rev-vdW-DF2 predicts that HCl on the Si-terminated IrSi(011) surface (axes b < a < c) has a zero-point energy change on adsorption of 0.02 eV, a net Bader charge on the adsorbate of -0.10 e, a work function change on adsorption (one adsorbate per 1.57 nm²) of 0.25 eV and a highest harmonic wavenumber of the adsorbate of 2231 cm-1.
HSE06 on r2SCAN geometries predicts that a Ga atom (bonded to 4 O; 3.46 Å from the defect) at an O vacancy holding one H (charge -1; as H on metal; the missing O was bonded to 1 In, 1 Ga and 1 Zn; nearest metals In at 2.0 Å, Zn at 2.1 Å, Ga at 2.6 Å, Ga at 3.2 Å and Zn at 3.5 Å) in non-crystalline In–Ga–Zn oxide with [In]:[Ga]:[Zn] = 1:2:1 (remark: such values missed their lab check; a learned potential made the glass; metals trap two of the electrons, and in HSE06 such forms are almost never as stable as charge +1; includes a lasting rearrangement of the glass) has a quadrupole coupling C_Q of ⁷¹Ga of 19.6 MHz.